Computed values

Crystal & Space group & System & Theory & Remark & d(Ge–Te) of the most stretched bond at tensile strain ε = 5% [Å] & d(Ge–Te) of the most stretched bond at tensile strain ε = 7.5% [Å] & d(Ge–Te) of the most stretched bond at tensile strain ε = 10% [Å] & d(Ge–Te) of the most stretched bond at tensile strain ε = 12.5% [Å] & d(Ge–Te) of the most stretched bond at tensile strain ε = 15% [Å] & d(Ge–Te) of the most stretched bond at tensile strain ε = 17.5% [Å] \\
\hline
GeTe & R3m & polar rhombohedral, pulled along [2$\bar{1}$$\bar{1}$0], all other stress components relaxed to zero & r²SCAN & past the first instability in r2SCAN & 3.299 & 3.323 & 3.354 & 3.393 & 3.449 & 3.513 \\